Calculated properties

With PBE0-D3(BJ)//ωB97X-D3(BJ), we obtain for the gas-phase oxidative addition Ir(MeCp) + HCl → IrH(MeCp)Cl (remark: the same calculation in ωB97M-V missed its lab check on transition metals' reaction enthalpies; strong spin-orbit coupling is left out) an enthalpy change from reactants to products at 298 K of -348.5 kJ mol⁻¹.

Calculations on a Zn atom (bonded to 4 O; 3.57 Å from the defect) at an O vacancy holding one H (charge +1; as H on metal; the missing O was bonded to 3 In and 1 Zn; nearest metals Zn at 2.0 Å, In at 2.2 Å, In at 2.2 Å, In at 2.7 Å and Zn at 3.3 Å) in a-InZnO (In:Zn = 1:1) with r2SCAN (remark: not checked against measurements; a learned potential made the glass; without the cell's charged background, about 0.2 eV higher per unit of positive charge; with the core hole its sign may differ) yield a Zn 1s binding energy shift without final-state effects, relative to the Zn average in the defect-free film of -0.03 eV and an initial-state ΔBE(Zn 1s) vs. the same atom without the defect of 0.01 eV.

With HSE06, we obtain for a carbon–gold defect pair (C_i–Au_Si) in Si (charge -2, spin 1/2, about Cs symmetry, nucleus: Si with 4 Si at 2.30 to 2.36 Å, 3.35 Å from the atom with the most spin, mean of 2 alike) a net unpaired spin inside the atomic Voronoi polyhedron of 0.042 electrons, an integrated s spin density inside the atomic PAW sphere of 0.005 electrons and a spin-up minus spin-down p occupation in the atom's PAW sphere of 0.018 electrons.

Calculations on an O atom (bonded to 2 In and 2 Ga; 2.86 Å from the defect) (the higher in coupling of 2 such) at an O vacancy holding one H (charge -1; as H on metal; the missing O was bonded to 3 In and 1 Zn; nearest metals Zn at 1.5 Å, Zn at 1.7 Å, Zn at 1.8 Å, Zn at 2.4 Å and Zn at 3.2 Å) in a-InGaZnO4 with r2SCAN (remark: such values missed their lab check; a learned potential made the glass; metals trap two of the electrons, and in HSE06 such forms are almost never as stable as charge +1; includes a lasting rearrangement of the glass) yield a ¹⁷O NMR quadrupolar coupling parameter C_Q of 2.26 MHz and an asymmetry parameter η of the electric field gradient tensor of 0.42.

With rev-vdW-DF2, we obtain for Mo(cyclo[C(CHCH3)CHCHCHCHCH])/Mo(110) a shortest Mo(adsorbate)–Mo(surface) bond length of 2.39 Å, a nearest-neighbour C_ads–Mo_surf distance of 2.17 Å, a nearest-neighbour H_ads–Mo_surf distance of 2.04 Å, a C–H bond distance in the adsorbate of 1.16 Å, a longest intra-adsorbate C-C bond length of 1.51 Å and a Mo–C bond distance in the adsorbate of 2.46 Å.

With r2SCAN, we obtain for indium at the coincidence-lattice interface between the (001) faces of Mo and TiN (one solute atom per 0.79 nm², matched at 8:9 surface cells, rotated by 45°, TiN strained by -0.7% and -0.7%) (remark: this method missed its lab check; an idealized interface, with no sites tried inside the TiN) a free-surface minus interface segregation energy per solute atom (Rice-Wang, negative = embrittling), with the solute on the TiN fracture surface of 1.21 eV and a change in ideal work of separation per unit area on solute segregation, solute remaining on the TiN surface of 0.24 J/m2.

Calculations on an In atom (bonded to 6 O; 2.60 Å from the defect) at interstitial H (charge -1; as a hydroxyl; nearest metals Zn at 2.5 Å, In at 2.6 Å, In at 2.7 Å, In at 3.4 Å and In at 3.6 Å) in amorphous multicomponent oxide with In, Ga and Zn cations in a mole ratio of 10:1:1 with HSE06 on r²SCAN geometries (remark: such values missed their lab check, which had only other elements; a learned potential made the glass; it may ionize in a larger cell; metals trap two of the electrons, and in HSE06 such forms are almost never as stable as charge +1; includes a lasting rearrangement of the glass) yield a quadrupole coupling constant C_Q of ¹¹⁵In of -157 MHz.

With r²SCAN with HSE06 band edges, we obtain for Be on B's site in cubic BAs (F-43m) (in the growth that favours it most, with chemical potentials relative to the elements of -0.71 eV for Be and -0.24 eV for B) (remark: not checked against measurements) a formation energy in the -1 charge state with the Fermi level at the valence band maximum of 1.31 eV and a formation energy ΔEf with the Fermi level at the center of the bandgap of 0.39 eV.

With LAK on r²SCAN geometries, we obtain for a Zn atom (bonded to 4 O; 3.70 Å from the defect) at interstitial H (charge -1; as a hydroxyl; nearest metals Zn at 2.3 Å, In at 2.6 Å, Ga at 2.7 Å, In at 2.8 Å and Ga at 2.8 Å) in amorphous multicomponent oxide with In, Ga and Zn cations in a mole ratio of 1:1:4 (remark: such values missed their lab check; a learned potential made the glass; it may ionize in a larger cell; metals trap two of the electrons, and in HSE06 such forms are almost never as stable as charge +1) a ⁶⁷Zn quadrupolar coupling constant C_Q of 20.3 MHz.

With r²SCAN molecular dynamics, we obtain for the Si PKA in N4 Si3 (β-Si3N4 structure, bonded to 4 N, 182-atom cell at 0 K, kicked along [-0.11 -0.13 0.24 1], 23° from pointing at a bonded neighbour, on a line that passes 0.7 Å from the N atom 1.6 Å ahead, one trajectory after a recoil of 56.3 eV) a PE at 3.44 fs, referenced to the perfect lattice of 12.48 eV, a PE at 5.25 fs, referenced to the perfect lattice of 17.70 eV, a PE at 7.31 fs, referenced to the perfect lattice of 12.83 eV, a PE at 11.27 fs, referenced to the perfect lattice of 17.40 eV, a PE at 16.33 fs, referenced to the perfect lattice of 26.18 eV and a PE at 24.73 fs, referenced to the perfect lattice of 33.29 eV.

With r²SCAN molecular dynamics, we obtain for the recoil ejection of O from the surface of bare α-quartz SiO2(0001), closed by siloxane bridges (kick 25° from the outward normal at a random open azimuth to the O atom, which has 2 O-Si bonds to the surface and is outermost, 1.44 nm² cell at 0 K) (remark: not checked against measurements) a recoil energy at the ejection threshold of 11.0 eV and a threshold recoil energy normalized to the frozen-atom removal energy of 1.22.

Calculations on gaseous C3H5 (SMILES [CH]1CC1) with ωB97M-V//ωB97X-D3(BJ) (remark: not checked against measurements) yield an adiabatic electron affinity EA_ad of 0.35 eV.